Si-terminated MoSi2(10-11) slab (hexagonal bulk structure) with MoOI4 adsorbed / RPBE//rev-vdW-DF2 (remark: the same calculation in rev-vdW-DF2 missed its lab check) / adsorption energy (negative if bound) -1.82 eV / formation energy (against Mo(s), HI(g), H2O(g) and H2(g)) -2.72 eV
H-terminated 4H-SiC(000-1), reaction NH3(g) + H* → NH2* + H2(g) (exchange with a surface group; the two bonds swap partners) at a surface C atom, cell cross-section 0.98 nm² parallel to the surface / HSE06-D3(BJ)//r²SCAN+rVV10 (remark: not checked against measurements) / adsorption energy before reaction (negative if bound) -0.16 eV / reaction energy (from the separated reactants to the separated products) 1.27 eV / reaction energy (from the separated reactants to the adsorbed products, before desorption) 1.21 eV / desorption energy of the gaseous product 0.07 eV
the reaction CHOH* → CH* + OH* on Si-terminated TaSi2(10-12) / r²SCAN+rVV10//rev-vdW-DF2 (remark: the same calculation in rev-vdW-DF2 missed its lab check; the surface itself rearranges) / activation barrier from the adsorbed reactant 0.51 eV
epitaxial Ti strained to the in-plane lattice of V(100) / DFT (PBEsol) (remark: the same calculation in r2SCAN+rVV10 missed its lab check on wetting) / energy per atom to add monolayer 1 from the unstrained bulk metal (negative if it wets) -0.51 eV / energy per atom to add monolayer 2 from the unstrained bulk metal 0.22 eV / energy per atom to add monolayer 3 from the unstrained bulk metal 0.04 eV / change in surface energy from the first monolayer, against the bulk metal -0.93 J/m² / binding energy per atom of the first monolayer against free atoms (positive if bound) 6.33 eV / energy per atom to bury the first monolayer under the substrate's top layer 0.89 eV
isolated slab with 6 metal-atom layers built from bulk P42/nmc Hf0.5Zr0.5O2 in the (110) orientation, alternating Hf/Zr planes, coverage of 2 O_ads (peroxo) per 26 Å² per side, indexed to a 3.6 × 3.6 × 5.2 Å cell / r²SCAN+rVV10 (remark: not checked against measurements; it may have no barrier to the lower form; only metastable) / mean bond length of O bound to 4 cations (at the surface) 2.19 Å / mean Bader charge of O bound to 4 cations (at the surface) -1.35 e / mean bond length of peroxide O bound to 1 cation (at the surface) 1.96 Å / mean Bader charge of peroxide O bound to 1 cation (at the surface) -0.59 e / mean bond length of peroxide O bound to 2 cations (at the surface) 2.14 Å / mean Bader charge of peroxide O bound to 2 cations (at the surface) -0.65 e
gaseous BH2(NHtBu), name: (tert-butylamino)borane / ωB97X-D3(BJ) / zero-point energy 4.413 eV
amorphous Si2N2O functionalized with NH2 at 1.7/nm², OH at 3.4/nm² and NH at 3.4/nm², inhibitor layer of (dimethylamino)trimethylsilane (bound by SiMe3(NMe2) + H* → SiC3H9* + C2H7N), cell footprint 1.18 nm² / HSE06-D3(BJ)//r²SCAN+rVV10 (remark: r2SCAN+rVV10 missed its lab check on layers' densities and losses; one patch of a glass that a learned potential made; the slab has a lower form) / saturation coverage (until sites run out or further molecules gain over 0.6 eV less than the first) 2.5 molecules per nm²
beta-Ga2O3 in C2/m, interstitial N, net spin 1 μB at charge +2 and 2 μB at charge +1, in a metastable form at charge +2 / DD-r²SCAN (remark: the host also self-traps holes; from an extrapolated curve; such barriers missed their lab check, and real ones can be far lower) / classical capture barrier from the configuration-coordinate curves (hole capture at charge +1) 0.00 eV
H_O (one H on an O site) in amorphous In-Ga-Zn oxide with In:Ga:Zn = 1:3:6, H bound to Zn/In at 1.62/1.94 Å, q = -1, no O closer to H than the one at 2.62 Å / r2SCAN meta-GGA (remark: a learned potential made the glass; this method's wavenumbers just missed their lab check) / highest harmonic wavenumber of H 1554 cm-1 / Bader charge of H -0.47 e
reaction MoO2F2* + Al* → MoO2F* + AlF* on the Mo(110) surface / RPBE//rev-vdW-DF2 (remark: this method puts whole depositions too far uphill) / reaction energy (each species adsorbed separately) -1.11 eV
bixbyite In2O3 in Ia-3, Zn_In defect, ground-state configuration in each charge state / HSE06 hybrid DFT (remark: not checked against measurements) / lowest principal value of the elastic dipole (positive if it expands the crystal) (charge -1, Fermi level at the valence band top) -3.6 eV / middle principal value of the elastic dipole (positive if it expands the crystal) (charge -1, Fermi level at the valence band top) -3.6 eV / highest principal value of the elastic dipole (positive if it expands the crystal) (charge -1, Fermi level at the valence band top) -2.7 eV
α-cristobalite SiO2(101) with single silanols (one OH per surface Si) at 4.9 per nm², reaction O-Zr(C5H5)(NMe2)2* → O-ZrH(C5H5)(NMe2)* + MeN=CH2 (β-hydride elimination; following O-H* + ZrCp(NMe2)3 → O-Zr(C5H5)(NMe2)2* + HNMe2; the grafted Zr is bonded to one O of the surface), cell cross-section 1.63 nm² parallel to the surface / rev-vdW-DF2//r²SCAN+rVV10 (remark: not checked against measurements) / reaction energy (to the separated products) 2.29 eV / reaction energy (to the separated products, at the best site found) 2.17 eV / reaction energy (to the adsorbed products, before desorption) 1.60 eV / desorption energy of the gaseous product 0.68 eV